Computed values

| Crystal | Theory | Remark | log₁₀(doping limit/cm⁻³) |
|---|---|---|---|
| InSe:Zn (N_Zn = 10^16.55 cm⁻³, T_growth = 550 °C, anion share = 1) | VASP (PBEsol with hybrid band edges) | in holes, at the solubility limit | 1.952 |
| ZnTe co-doped with 10^17 cm⁻³ Sb and 10^17.5 cm⁻³ S and grown at 900 °C with an anion share of 0.1 | VASP (PBEsol) | in holes, at the solubility limit | 19.87 |
| 10^20.4 cm⁻³ Al-doped 4H-SiC from growth at 1750 °C and anion share 0.8 | VASP (PBEsol with hybrid band edges) | in holes, at the solubility limit | 17.16 |
| sample of WS2 with 10^19.3 P and 10^16.6 O dopant atoms per cubic centimeter that was grown at 1100 °C (anion share 0.55, hydrogen pressure 10^−4 bar) before annealing at 600 °C | Our DFT code (r²SCAN) | hydrogen from H2 or its compound with the anion, whichever gives it the lower chemical potential; in holes, at the solubility limit | 18.65 |